Simulation summary

formula	case	functional	result
product complex of the gas-phase protolysis Rh(CH2CHCHCH2)Cp + CH3OH → Rh(CH2CHCHCH2)(CH3O) + CpH	multiplicity = 1	ωB97X-D3(BJ)	r_Rh–C (bond cleaved in the reaction) 2.24 Å; Mayer bond order of the Rh–C bond broken in the reaction 0.98; r_H–O (bond cleaved in the reaction) 4.52 Å; Mayer bond order of the H–O bond broken in the reaction 0.00; rhodium–oxygen distance for the bond that the reaction forms 1.95 Å; Mayer bond order of the Rh–O bond formed in the reaction 0.64
product complex of the gas-phase protolysis Rh(MeCp)(chd) + PH3 → Rh(PH2)(chd) + MeCpH	singlet; MeCpH: 1-methylcyclopentadiene, chd: 1,3-cyclohexadiene	ωB97X-D3(BJ)	r_Rh–C (bond cleaved in the reaction) 2.15 Å; Mayer bond order of the Rh–C bond broken in the reaction 2.03; r_H–P (bond cleaved in the reaction) 2.49 Å; Mayer bond order of the H–P bond broken in the reaction 0.00; rhodium–phosphorus distance for the bond that the reaction forms 2.40 Å; Mayer bond order of the Rh–P bond formed in the reaction 0.81
reaction CpRh(CO)2(g) + PH3(g) → Rh(PH2)(CO)2(g) + C5H6(g)	-	ωB97X-D3(BJ)	internuclear separation of the reacting Rh–C bond in the first reactant 2.23 Å; Mayer bond order in reactant 1 of the Rh–C bond involved in the reaction 1.68; Rh partial charge in the first reactant (Hirshfeld scheme) 0.21 e; length of the reacting H–P bond in the second reactant 1.42 Å; Mayer bond order of the reacting H-P bond in the second reactant 0.98